{"compound": "GePbTe₃", "space_group": "#162", "method": "r²SCAN+rVV10", "net magnetic moment μ [μ_B/atom]": 0.00}